Simulation summary

G0W0@ωB97X-D3(BJ)//ωB97X-D3(BJ) run on gaseous LuS, name: lutetium monosulfide (remark: not checked against measurements) finished: binding energy of occupied level 1 (counted from the highest, with levels of like energy grouped) = 7.1 eV, binding energy of occupied level 2 (counted from the highest, with levels of like energy grouped) = 8.4 eV, binding energy of occupied level 3 (counted from the highest, with levels of like energy grouped) = 8.8 eV, binding energy of occupied level 4 (counted from the highest, with levels of like energy grouped) = 9.2 eV, binding energy of occupied level 5 (counted from the highest, with levels of like energy grouped) = 16.4 eV, binding energy of occupied level 6 (counted from the highest, with levels of like energy grouped) = 16.7 eV
rev-vdW-DF2//r²SCAN+rVV10 run on hydroxylated rutile SnO2(110) with 4.7 terminal OH and 4.7 bridging OH per nm², reaction OH* + HCOOH → O2CH* + H2O (surface group's replacement), 1.29 nm² surface cell (remark: not checked against measurements; sensitive to the slab's thickness) finished: adsorption energy before reaction (negative if bound) = -0.64 eV, reaction energy (from the separated reactants to the separated products) = 0.11 eV, reaction energy (from the separated reactants to the separated products, at the best site found) = -0.10 eV, reaction energy (from the separated reactants to the adsorbed products, before desorption) = -0.64 eV, desorption energy of the gaseous product = 0.74 eV
RPBE//rev-vdW-DF2 run on C2H2 adsorbed on the Al-terminated Ni2Al3(10-11) surface (remark: the same calculation in rev-vdW-DF2 missed its lab check) finished: adsorption energy (negative if bound) = -2.28 eV, formation energy (against CH4(g) and H2(g)) = 2.26 eV
DD-PBE0 on HSE06 geometries run on hafnon (hafnium(IV) silicate), F substituting for O complexed with Ti substituting for Hf (F_O–Ti_Hf), charge -1, spin 1, about Cs symmetry, nucleus: Si with 4 O at 1.61 to 1.64 Å, 3.61 Å from the atom with the most spin finished: net spin on the atom (in its Voronoi cell) = 0.002 electrons
r²SCAN ΔSCF run on cubic zinc monoselenide, Al substituting for Zn complexed with N substituting for Se (Al_Zn–N_Se), charge 0, atom: Al with 1 N at 1.85 Å and 3 Se at 2.48 Å, part of the defect (remark: such values missed their lab check, which had only other elements) finished: core-level Al 2p binding-energy shift (relative to Al on Zn's site at charge +1) = -0.62 eV, initial-state part of the Al 2p shift (relative to Al on Zn's site at charge +1) = -0.77 eV, final-state (screening) part of the Al 2p shift (relative to Al on Zn's site at charge +1) = 0.15 eV
ωB97M-V//ωB97X-D3(BJ) run on gas-phase oxidative addition of GeH4 at Rh(C2H4)(acac) to form RhH(C2H4)(GeH3)(acac), acac: acetylacetonate (remark: this method missed its lab check on transition metals' reaction enthalpies; the bond is only partly broken in the product) finished: reaction enthalpy at 298 K = -135.6 kJ/mol, Gibbs energy of reaction at 100 °C and 1 bar = -79.9 kJ/mol, Gibbs energy of reaction at 200 °C and 1 bar = -64.6 kJ/mol, Gibbs energy of reaction at 300 °C and 1 bar = -49.5 kJ/mol, Gibbs energy of reaction at 400 °C and 1 bar = -34.5 kJ/mol
PBEsol on HSE06 geometries run on corundum (aluminum(III) oxide), Tc substituting for Al (Tc_Al), charge +2, spin 1, about C1 symmetry, nucleus: Al with 6 O at 1.81 to 2.04 Å, 2.89 Å from the atom with the most spin finished: quadrupole coupling eQVzz/h of ²⁷Al = -3.23 MHz, net spin on the atom (in its Voronoi cell) = 0.005 electrons
RPBE ΔSCF on r²SCAN+rVV10 geometries run on uncovered (0001) face of titanium, C atom (in C3H7O; bonded to 3 H and C; one of 2 alike) of reacted iPrOH (split into C3H7O (on Ti) and H (on Ti)), adsorbate coverage of 0.84 per nm² (remark: its lab check passed, but had no case like this; other products may be lower) finished: core-level C 1s binding energy (from the Fermi level, calibrated to one measured line) = 285.05 eV
r²SCAN run on rhombohedral perovskite lanthanum aluminate, bismuth-on-aluminum substitution, net magnetization 0 μB (q = +2), 1 μB (q = +1) (remark: one charge is never the lowest (negative U); such values missed their lab check) finished: emission width at 0 K (hole capture at charge +1) = 0.60 eV
DD-PBE0 on HSE06 geometries run on monoclinic hafnium(IV) oxide, F substituting for O complexed with In substituting for Hf (F_O–In_Hf), charge -1, spin 1/2, on the O site with 3 Hf at a mean 2.08 Å, about C1 symmetry, nucleus: O with 3 Hf at 2.10 to 2.16 Å and 1 In at 2.33 Å, 2.33 Å from the atom with the most spin (remark: this charge is never the stable one) finished: isotropic ¹⁷O hyperfine coupling a = -117 MHz, axial ¹⁷O hyperfine coupling b (A∥ = a + 2b) = -6.47 MHz, quadrupole coupling eQVzz/h of ¹⁷O = -0.54 MHz, net spin on the atom (in its Voronoi cell) = 0.075 electrons
G0W0@ωB97X-D3(BJ)//ωB97X-D3(BJ) run on gaseous Zr(tBu)(OMe)3, name: (tert-butyl)trimethoxozirconium (remark: not checked against measurements) finished: binding energy of occupied level 19 (counted from the highest, with levels of like energy grouped) = 36.6 eV
rev-vdW-DF2 run on clean ZrN(100) surface, ordered monolayer of the amine C18H39N (R-NH2 → RNH2*, R = octadecyl), molecules packed at 4.77 per nm², 1 to a cell (remark: not checked against measurements) finished: reaction energy per molecule (from the uncoated surface and the gas, negative if favourable) = -2.31 eV, reaction energy per area (from the uncoated surface and the gas, negative if favourable) = -11.0 eV/nm², work function of the uncoated surface = 2.73 eV
PBEsol on r²SCAN geometries run on clean TiN(100) surface, one impact of a neutral 15 eV Ar atom, 0 K slab, normal-incidence trajectory whose line lies 1.08 Å from N at the top and 1.12 Å from Ti 0.2 Å under the top, taken at the projectile's force maximum (remark: not checked against measurements; one trajectory, not a mean) finished: potential energy (relative to the slab at rest and the projectile far away) = 8.62 eV
r²SCAN+rVV10 run on isolated Pt adatom on Mo(110) under 1.5% biaxial tensile strain (remark: this method missed its lab check on metal adatoms) finished: adsorption energy from the free atom (negative if bound) = -6.710 eV
r²SCAN+rVV10 run on initially bare Si(111), with adatoms and rest atoms (2×2), after adsorbing 3.9 HCl per nm², 1.53 nm² cell (remark: a rebuilt layer, which a real surface needn't reach) finished: number of broken back bonds in the cell = 10
HSE06-D3(BJ)//r²SCAN+rVV10 run on monolayer h-BN, reaction NH3 → NH2* + H* (dissociative adsorption), 1.35 nm² supercell finished: calculated gap of the thin slab with its surface states (before the step) = 6.08 eV, highest occupied level of the slab (before the step, relative to vacuum) = -7.01 eV, lowest unoccupied level of the slab (before the step, relative to vacuum) = -0.93 eV, calculated gap of the thin slab with its surface states (at the transition state) = 5.41 eV, calculated gap of the thin slab with its surface states (with the products adsorbed) = 5.11 eV
rev-vdW-DF2 run on Ru(dmbd)(CO)3 adsorbed on Ru(0001) precovered with 3.8 CO per nm², 1.59 nm² cell, dmbd: 2,3-dimethylbutadiene (remark: a ligand is bound by another atom than usual; an adsorbed state may be short-lived) finished: net Bader charge on the adsorbate = -0.99 e, work function change on adsorption = -0.49 eV, highest harmonic wavenumber of the adsorbate = 3118 cm-1
RPBE on r²SCAN geometries run on cubic columbium (Im-3m, No. 229), F in an interstitial site at the coherent twin boundary with (112) twin plane, laterally displaced from the ideal structure (remark: not checked against measurements; may be too low, as whole planes slid; may not be converged with the cell's size) finished: segregation energy (on the lowest site in the fault, negative if bound) = 0.121 eV
RPBE//r²SCAN+rVV10 run on α-cristobalite SiO2(101) surface with 4.9 single silanol groups/nm², reaction La-O-H* + ZrCl4 → La-O-ZrCl3* + HCl (next cycle's ligand exchange; following O-H* + LaCp3 → O-La(C5H5)2* + CpH and then O-La(C5H5)2* + H2O → O-La(C5H5)(OH)* + CpH and then O-La(C5H5)(OH)* + H2O → O-La(OH)2* + CpH; the grafted La is bonded to two O and two OH of the surface), 1.63 nm² supercell (remark: not checked against measurements; the starting surface has a lower form) finished: adsorption energy before reaction (negative if bound) = -1.07 eV, reaction energy (from the separated reactants to the separated products) = -0.43 eV, reaction energy (from the separated reactants to the separated products, at the best site found) = -0.13 eV, reaction energy (from the separated reactants to the adsorbed products, before desorption) = -0.23 eV, desorption energy of the gaseous product = -0.20 eV
HSE06 ΔSCF run on coherently strained Si0.5Ge0.5 on (001) silicon, Si atom (bonded to 3 Si at 2.34 to 2.35 Å and 1 Ge at 2.38 Å; 4.6 Å from the defect's centre; 7.7 Å into the Si0.5Ge0.5 from the other interface) at interstitial H (charge -1; 7.9 Å into the Si0.5Ge0.5 from the interface) in a stack (remark: atoms' shifts narrowly missed their lab check; one small model of the interface; the frozen core made Si's shifts 12% too large in test molecules) finished: core-level Si 2p binding-energy shift (relative to the same atom without the defect) = -0.21 eV
transition-state theory on r²SCAN+rVV10 run on 3C-SiC(001)-2x1, H-covered except at the site, reaction H(g) + CH3* → CH4(g) (abstraction by a radical) at a surface Si atom, neighbouring Si capped by H, 1.52 nm² simulation cell (remark: this method missed its lab check on barriers; a higher saddle may lie on the way) finished: log10 of the rate of crossing the barrier in s⁻¹ (from the gas at 1 Torr, per free site, 1100 °C) = 2.7, log10 of the rate of crossing the barrier in s⁻¹ (from the gas at 1 Torr, per free site, 1350 °C) = 3.1, log10 of the rate of crossing the barrier in s⁻¹ (from the gas at 1 Torr, per free site, 1600 °C) = 3.5
r²SCAN+rVV10 run on V_W near the a-HfO2/1L-WSe2 interface, 3.2 Å from interface 1 on the monolayer WSe2 side, 6-fold Se-coordinated site (remark: one site in one model; a metastable level in HSE06; the carrier is trapped on other atoms nearby; not converged with the cell's size; a broken-symmetry spin state; the same calculation in HSE06 missed its lab check) finished: transition level above valence band of monolayer WSe2 (-3/-4) = 0.72 eV
rev-vdW-DF2 run on O migration at Pt(111) (toward the bulk), O coverage 4.2 nm⁻² (2 per cell), least strongly bound atom, lowest-energy adsorption site → lowest-energy subsurface site (depth ≤ 2.15 Å), others stay on the surface (remark: not checked against measurements) finished: overall barrier (without zero-point energy) = 1.54 eV, zero-point correction to the barrier = 0 eV, rate prefactor (300 °C) = 4.9e+12 s⁻¹
r²SCAN+rVV10 run on threefold-coordinated Si atom with one dangling bond and three Si neighbours, near the interface between HfO2 and Si(001), 0.7 Å into the Si from interface 2, the lower (001) face of Si against HfO2, total charge 0, reaction: Si-F + H2O → Si-OH + HF (remark: one path at one site in one model; an end point may not be fully relaxed; the path dips below its start; not checked against measurements) finished: energy of the initial state relative to the neutral passivated site alone and H2O in the gas = -1.03 eV
PBE0-D3(BJ) on r²SCAN+rVV10 geometries run on hydrogenated amorphous silicon, with 10% H (modelled as H12Si108), reaction Si-Si + H2S → Si-SH + H-Si of one molecule with one Si-Si bond, at one 2.35 Å bond picked for a low transition state, with the attacked Si bonded to 4 Si, and the leaving Si to 4 Si at angles of 99°, 104° and 119° to the bond (remark: the same calculation in r2SCAN+rVV10 missed its lab check on reaction energies; a learned potential made the glass; other bonds change too; some cells of the glass have a lower form) finished: reaction energy (from the free gas and the empty glass, negative if favourable) = -0.53 eV
LDA run on zinc blende GaN co-doped with 25% Be and 25% Zr on the cation sites, zero external stress, random alloy modelled by one Ga24Be12Zr12N48 SQS (remark: not checked against measurements) finished: energy relative to the wurtzite phase = 81.3 meV per formula unit
r²SCAN+rVV10 run on (110)-oriented tantalum with a clean surface, etch step CF4(g) → CF (on 3 Ta) + 3 F (each on 3 Ta) (CF4 breaking its C-F bond), 1.23 nm² surface cell (remark: not checked against measurements) finished: adsorption energy before reaction (negative if bound) = -0.17 eV, reaction energy (from the separated reactants to the product) = -7.67 eV
LAK + Landauer transport run on Ti at the Σ7(321)[-111] symmetric tilt GB in fcc Rh, replacing Rh, 3.7 solute atoms per nm² (remark: the same calculation in r2SCAN missed its lab check on pure metals' clean boundaries; the solute hardly binds there; the solute's site lies off the boundary plane; may not be converged) finished: specific resistance added to the clean boundary's = 0.13 fΩ m², specific resistance = 0.624 fΩ m², mean electron reflection probability = 59.2 %, Landauer conductance per area = 0.9484 ×10¹⁵ S/m²
r²SCAN+rVV10 run on clean (111) surface of bixbyite Y2O3, reaction Y* + 3 HCl(g) + 2 CH3CN(g) → Y vacancy holding 3 H + YCl3(CH3CN)2(g) at a top Y atom (originally bonded to 5 O), 1.94 nm² surface cell (remark: not checked against measurements) finished: overall reaction energy per atom removed = -2.48 eV
HISS run on V_N–F pair near the Si3N4/GaN heterointerface on the polar faces, in the GaN, 3.9 Å away from interface 1 with Si3N4, gallium face (0001) (remark: one site in one model; shallow levels aren't counted) finished: stable charge with the Fermi level at the VBM of GaN = 2 e, stable charge with the Fermi level at the CBM of GaN = 0.00 e
LAK ΔSCF on r²SCAN geometries run on a-In–Ga–Zn–O with cation ratio In:Ga:Zn = 1:3:2, Ga atom (with a share of the trapped electrons; neighbours O at 1.92, 1.93 and 1.94 Å; nearest metal Zn at 2.56 Å; 1.55 Å from the defect) at an O vacancy (charge 0; the missing O was bonded to 2 Ga and 2 Zn; nearest metals Zn at 1.5 Å, Ga at 1.5 Å, Zn at 2.3 Å, Ga at 2.3 Å and Ga at 3.5 Å) (remark: not checked against measurements; a learned potential made the glass) finished: core-level Ga 2p binding-energy shift (relative to its element's mean in the defect-free film) = -0.58 eV
r²SCAN+rVV10 run on amorphous ZrSiO4, reaction Si-O + NH3 → Si-NH2 + H-O of one molecule with one Si-O bond, at one 1.68 Å bond picked for a low product, with the attacked Si bonded to 4 O, and the leaving O to 1 Si and 2 Zr at angles of 101° and 129° to the bond, in the product (remark: a learned potential made the glass; other bonds change too) finished: distance from the attacked Si to the leaving O = 3.07 Å, distance from the attacked Si to the molecule's N = 1.75 Å, distance from the molecule's N to the transferred H = 5.39 Å, distance from the leaving O to the transferred H = 0.99 Å